When CaF2-type CoSi$_2$ (under 4 GPa) is calculated with r²SCAN (remark: doubtful: it includes the strain energy of another functional's geometry), the relative enthalpy ΔH vs. the P$\bar{3}$m1 polymorph is -380.9 meV atom⁻¹.